First-principles data

With ωB97X-D3(BJ), we obtain for gaseous RuH(C6H6)(CH3) a μ of 3.14 D.
Calculations on gaseous Pt(C2H5)(acac)2I (acac: acetylacetonate) with ωB97X-D3(BJ) yield a μ of 5.12 D.
Calculations on gaseous Cu(SiH3)2(acac) (acac: acetylacetonate) with ωB97X-D3(BJ) yield a μ of 1.31 D.
With rev-vdW-DF2, we obtain for gaseous AlC12H24N3Si2, the monomer of Al2(C11H21N3Si2)2(Me)2 (C11H21N3Si2 has SMILES C[Si](C)(C)N=c1cccc([N-][Si](C)(C)C)[n-]1) (from the crystal with space group P21/c, 4 formula units per primitive cell) a μ of 5.24 D.
Calculations on gaseous SiHI2SiCl3 with ωB97X-D3(BJ) yield a μ of 0.84 D.
With ωB97X-D3(BJ), we obtain for gaseous Hf(PH2)Cl3 a μ of 0.41 D.
With rev-vdW-DF2, we obtain for gaseous Ga2(C4H11OSi)2(CH2SiMe3)4 (C4H11OSi has SMILES C[Si](C)(C)C[O-], CH2SiMe3 has SMILES C[Si](C)(C)[CH2-]) (from the crystal with space group P-1, 2 formula units per primitive cell) a μ of 0.29 D, a lowest harmonic vibrational wavenumber of 17 cm^-1, a ⟨Ga–O⟩ of 1.997 angstrom and a ⟨Ga–C⟩ of 1.977 angstrom.
With ωB97M-V without VV10//ωB97X-D3(BJ), we obtain for gaseous Nb(O)HEt2 (name: diethylhydridooxoniobium) a dipole moment μ of 2.90 D.